- trigonal GaTeI (space group #156): r2SCAN+D4 electron effective mass for density of states calculations 0.17 mₑ, smallest vertical gap to the next band up among states near the conduction band edge 2.84 eV, m*e along the lightest axis 0.13 mₑ, effective electron mass mn* in the direction of largest mass 0.33 mₑ, splitting between the lowest and next conduction bands at the conduction band minimum 2.96 eV, density of states effective mass of holes mdh 2.79 mₑ
- tetragonal NaScO2 (space group #141): DFT-r2SCAN electron effective mass for density of states calculations 0.93 mₑ, m*e along the lightest axis 0.62 mₑ, effective electron mass mn* in the direction of largest mass 2.26 mₑ, splitting between the lowest and next conduction bands at the conduction band minimum 1.45 eV, density of states effective mass of holes mdh 3.73 mₑ, minimum eigenvalue of the hole effective-mass tensor 1.59 mₑ
- monoclinic RbAg2CuTe2 (space group #12): r2SCAN+rVV10 electron effective mass for density of states calculations 0.17 mₑ, m*e along the lightest axis 0.15 mₑ, effective electron mass mn* in the direction of largest mass 0.24 mₑ, splitting between the lowest and next conduction bands at the conduction band minimum 0.90 eV, density of states effective mass of holes mdh 1.81 mₑ, minimum eigenvalue of the hole effective-mass tensor 0.17 mₑ
- monoclinic HfS2I2 (space group #12): r2SCAN+rVV10 electron effective mass for density of states calculations 3.05 mₑ, m*e along the lightest axis 1.27 mₑ, effective electron mass mn* in the direction of largest mass 5.59 mₑ, splitting between the lowest and next conduction bands at the conduction band minimum 1.04 eV, density of states effective mass of holes mdh 5.43 mₑ, minimum eigenvalue of the hole effective-mass tensor 1.73 mₑ
- cubic PtPI (space group #216): r2SCAN+rVV10 electron effective mass for density of states calculations 0.599 mₑ, m*e along the lightest axis 0.30 mₑ, effective electron mass mn* in the direction of largest mass 0.297 mₑ, splitting between the lowest and next conduction bands at the conduction band minimum 1.11 eV, density of states effective mass of holes mdh 3.964 mₑ, minimum eigenvalue of the hole effective-mass tensor 0.942 mₑ
- tetragonal LiMnAs (space group #129): DFT-r2SCAN electron effective mass for density of states calculations 1.24 mₑ, m*e along the lightest axis 0.62 mₑ, effective electron mass mn* in the direction of largest mass 0.83 mₑ, splitting between the lowest and next conduction bands at the conduction band minimum 0.00 eV, density of states effective mass of holes mdh 2.27 mₑ, minimum eigenvalue of the hole effective-mass tensor 0.67 mₑ
- rhombohedral Bi2Br3Cl3 (space group #155): r2SCAN+rVV10 electron effective mass for density of states calculations 1.17 mₑ, m*e along the lightest axis 0.51 mₑ, effective electron mass mn* in the direction of largest mass 0.51 mₑ, splitting between the lowest and next conduction bands at the conduction band minimum 0.77 eV, density of states effective mass of holes mdh 0.40 mₑ, minimum eigenvalue of the hole effective-mass tensor 0.42 mₑ
- B3 AlSb: r2SCAN+rVV10 electron effective mass for density of states calculations 1.39 mₑ, m*e along the lightest axis 0.35 mₑ, effective electron mass mn* in the direction of largest mass 0.35 mₑ, splitting between the lowest and next conduction bands at the conduction band minimum 0.39 eV, density of states effective mass of holes mdh 1.39 mₑ, minimum eigenvalue of the hole effective-mass tensor 0.38 mₑ; vs experimental value: electron mass = 0.3 m_e (mean value), hole mass = 0.4 m_e
- alpha-BiI: r2SCAN+D4 electron effective mass for density of states calculations 0.45 mₑ, smallest vertical gap to the next band up among states near the conduction band edge 0.01 eV, m*e along the lightest axis 0.12 mₑ, effective electron mass mn* in the direction of largest mass 3.84 mₑ, splitting between the lowest and next conduction bands at the conduction band minimum 0.12 eV, density of states effective mass of holes mdh 0.96 mₑ
- trigonal HgI2 (space group #164): r2SCAN+D4 electron effective mass for density of states calculations 1.86 mₑ, smallest vertical gap to the next band up among states near the conduction band edge 3.61 eV, m*e along the lightest axis 0.45 mₑ, effective electron mass mn* in the direction of largest mass 0.83 mₑ, splitting between the lowest and next conduction bands at the conduction band minimum 3.85 eV, density of states effective mass of holes mdh 3.57 mₑ; vs experimental value: HgI2 (phase not stated): electron mass = 0.36 m_e (in the basal plane, polaron mass, at 5 K or lower, cyclotron resonance)
- trigonal Po2TeO6 (space group #164): DFT-r2SCAN electron effective mass for density of states calculations 1.22 mₑ, m*e along the lightest axis 0.33 mₑ, effective electron mass mn* in the direction of largest mass 0.33 mₑ, splitting between the lowest and next conduction bands at the conduction band minimum 1.96 eV, density of states effective mass of holes mdh 2.84 mₑ, minimum eigenvalue of the hole effective-mass tensor 1.29 mₑ
- monoclinic AgAuI2Cl2 (space group #15): r2SCAN+D4 electron effective mass for density of states calculations 1.87 mₑ, smallest vertical gap to the next band up among states near the conduction band edge 0.17 eV, m*e along the lightest axis 0.78 mₑ, effective electron mass mn* in the direction of largest mass 4.55 mₑ, splitting between the lowest and next conduction bands at the conduction band minimum 0.43 eV, density of states effective mass of holes mdh 5.63 mₑ